Computed values

According to HSE06, C on O's site next to Sc on Hf's site in HfO2 [Pca21] (charge 0, spin 1/2, on the O site with 3 Hf at a mean 2.10 Å, about C1 symmetry, nucleus: Sc with 6 O at 2.05 to 2.31 Å and 1 C at 2.21 Å, part of the defect, 2.21 Å from the atom with the most spin) (remark: not checked against measurements; this charge is never the stable one; the electron may be partly the host's own) has a quadrupole coupling eQVzz/h of ⁴⁵Sc of 24.2 MHz and a field-gradient asymmetry η of 0.77. According to DD-PBE0 on HSE06 geometries, a scandium-for-zirconium substitution complexed with an oxygen monovacancy in monoclinic ZrO<sub>2</sub> [P2<sub>1</sub>/c] (charge +2, spin 1/2, on the O site with 3 Zr at a mean 2.09 Å, about C1 symmetry, nucleus: Sc with 6 O at 2.04 to 2.17 Å, part of the defect, 2.17 Å from the atom with the most spin) (remark: not checked against measurements; the sign means little, as η is near 1) has a quadrupole coupling eQVzz/h of ⁴⁵Sc of -29.7 MHz.